{"formula": "tetragonal GeO₂", "case": "V_Ge, charge -1, spin 1/2, about Cs symmetry, nucleus: Ge with 6 O at 1.73 to 2.03 Å, 2.86 Å from the atom with the most spin", "xc": "r²SCAN on HSE06 geometries", "remark": "the state is in doubt", "e²qQ/h of ⁷³Ge [MHz]": 46.5, "atomic spin population (Voronoi partitioning) [electrons]": -0.002}
{"formula": "cyclo[CH2CH2CH2CH2CH] adsorbed on Ir(211)", "xc": "rev-vdW-DF2", "net charge of the adsorbed species by Bader analysis [e]": 0.01, "Δφ on adsorption at 1.09 nm² per adsorbate [eV]": -1.06, "highest unscaled harmonic adsorbate frequency ω_max [cm^-1]": 3007}